Computed values

- densified SiO2 glass, one N2 molecule, single-cell bottleneck in a ring containing 9 silicon and 9 oxygen atoms, center-to-nearest-atom distance 2.12 Å in the pristine glass, closest approach 2.42 Å between N and O: PBE0-D3(BJ) on r²SCAN+rVV10 geometries (remark: not checked against measurements; the glass is a bond-switching model) barrier to permeation (highest point of the easiest path through the glass, relative to the free gas) 2.14 eV, barrier to diffusion (highest point of the easiest path through the glass, relative to the lowest site) 2.03 eV
- fluorosilicate glass (SiOF) with 7 atomic percent fluorine (model composition Si36F8O68), one HF molecule, single-cell bottleneck, center-to-nearest-atom distance 2.65 Å in the pristine glass, closest approach 2.19 Å between H and O: r²SCAN on r²SCAN+rVV10 geometries (remark: not checked against measurements; the glass is a bond-switching model; the gas only turns or shifts at the saddle) barrier to permeation (highest point of the easiest path through the glass, relative to the free gas) -0.11 eV, barrier to diffusion (highest point of the easiest path through the glass, relative to the lowest site) 0.23 eV
- amorphous Si4O5N2 network, one CO molecule, bottleneck of one simulation box, ring composition Si7N1O6, nearest atom of the unperturbed glass 2 Å from the center, minimum guest–host separation r(C···N) = 2.20 Å: PBE0-D3(BJ) on r²SCAN+rVV10 geometries (remark: not checked against measurements; a learned potential made the glass; for the intact gas, which may also react with the glass) barrier to permeation (highest point of the easiest path through the glass, relative to the free gas) 2.42 eV, barrier to diffusion (highest point of the easiest path through the glass, relative to the lowest site) 2.58 eV
- amorphous Si2N2O network, one H2 molecule, in one cell's bottleneck window, ringed by 5 silicon and 5 nitrogen atoms, centered 2.09 Å from the nearest atom of the unperturbed matrix, closest approach 2.21 Å between hydrogen and oxygen: PBE0-D3(BJ) on r²SCAN+rVV10 geometries (remark: not checked against measurements; a learned potential made the glass) barrier to permeation (highest point of the easiest path through the glass, relative to the free gas) 1.04 eV, barrier to diffusion (highest point of the easiest path through the glass, relative to the lowest site) 1.08 eV